Simulation summary

At the DFT-r2SCAN level, ordered Na1.75Li0.25S [P-43m] (remark: doubtful: it includes the strain energy of another functional's geometry) shows a mixing energy relative to Li2S and Na2S in the Fm-3m structure of 21.59 meV per atom.